1. VSn2, (0001) thin film, ≈7 Å thick, Sn → Pb substitution at the outermost Sn sites: HSE06 calculated band gap 0.0 eV
2. GaAl3P3As, (11-20) thin film, thickness ≈ 10 Å, indices referred to the ordered cell: HSE06 calculated band gap 2.3 eV